Simulation summary

## B3 aluminum phosphide, Cd(Al)
r²SCAN results
number of unpaired electrons in the 0 charge state: 1
number of unpaired electrons in the -1 charge state: 0.0

## cubic boron arsenide, Ir(B)
r²SCAN results
remark: the spin is unsure
number of unpaired electrons in the +2 charge state: 0.0
number of unpaired electrons in the +1 charge state: 1
number of unpaired electrons in the 0 charge state: 0.0
number of unpaired electrons in the -1 charge state: 1
on-site magnetic moment of Ir in the +1 charge state, integrated over the PAW sphere: 0.36 μB
on-site magnetic moment of Ir in the -1 charge state, integrated over the PAW sphere: 0.34 μB